| formula | symmetry | functional | ε∞ | RI | birefringence Δn | sub-bandgap reflectance | electronic polarisability [Å³ per formula unit] |
|---|---|---|---|---|---|---|---|
| CsSc(SeO3)2 | Pnma | HSE | 3.02 | 1.74 | 0.146 | 0.073 | 16.7 |